First-principles data

1. Mg₂CdZn₃O₆ (space group P31m): GGA-PBE polycrystalline shear wave velocity 2.829 km/s, θD from the mean sound velocity 403.5 K
2. ordered Mg₀.₂₅Cd₀.₅Zn₀.₂₅Te₀.₇₅Se₀.₂₅ (space group P1): MACE-MPA-0 (machine-learned potential) polycrystalline shear wave velocity 1.728 km/s, θD from the mean sound velocity 180.7 K
3. Ti2GeSiO8 (space group C2): GGA-PBEsol polycrystalline shear wave velocity 2.750 km/s, θD from the mean sound velocity 329.1 K
4. KRbMn2F6 (space group Fm-3m): PET-OMat-S+D3(BJ) (machine-learned potential) (remark: not the ground state) polycrystalline shear wave velocity 2.833 km/s, θD from the mean sound velocity 377.8 K
5. ordered Mg₀.₇₅Zn₀.₂₅SiN₂ (space group P1): PET-OMat-S (machine-learned potential) polycrystalline shear wave velocity 5.579 km/s, θD from the mean sound velocity 833.6 K
6. FeCoPd₄ (space group Cm): EAM (force field) polycrystalline shear wave velocity 2.179 km/s, θD from the mean sound velocity 305.2 K
7. ordered Al₀.₅Ga₀.₅I₃O₉ (space group P3): GGA-PBEsol polycrystalline shear wave velocity 2.039 km/s, θD from the mean sound velocity 280.4 K
8. ordered Al₀.₅Ga₀.₅As₀.₅Sb₀.₅ (space group Pm): GGA-PBE polycrystalline shear wave velocity 2.648 km/s, θD from the mean sound velocity 292.2 K
9. Si₄Ge₃C (space group P-43m): PET-OMat-S (machine-learned potential) polycrystalline shear wave velocity 3.624 km/s, θD from the mean sound velocity 454.3 K
10. ordered In₀.₈Ga₀.₂As (space group Imm2): PET-OMat-S (machine-learned potential) polycrystalline shear wave velocity 2.258 km/s, θD from the mean sound velocity 245.2 K
11. Mg₆SiSnGe (space group Imm2): MACE-MPA-0+D3(BJ) (machine-learned potential) polycrystalline shear wave velocity 3.163 km/s, θD from the mean sound velocity 373.9 K
12. NaYSeS (space group Cm): SevenNet-0 (machine-learned potential) polycrystalline shear wave velocity 2.431 km/s, θD from the mean sound velocity 277.0 K
13. ordered Al₀.₂₅Ga₀.₇₅Sb (space group P-43m): PET-OMat-S (machine-learned potential) polycrystalline shear wave velocity 2.455 km/s, θD from the mean sound velocity 260.5 K
14. ordered AlP₀.₈As₀.₂ (space group R3m): GGA-PBE polycrystalline shear wave velocity 4.194 km/s, θD from the mean sound velocity 500.1 K
15. In2AlGaO6 (space group R3): GGA-PBEsol polycrystalline shear wave velocity 3.626 km/s, θD from the mean sound velocity 547.9 K
16. Cs₂PdPt₂S₄ (space group C2/m): GGA-PBEsol polycrystalline shear wave velocity 1.261 km/s, θD from the mean sound velocity 141.3 K